DFT results

At the rSCAN level, SrZnInSi₂ (space group Imm2) shows a volume of 21.5 Å³ per atom.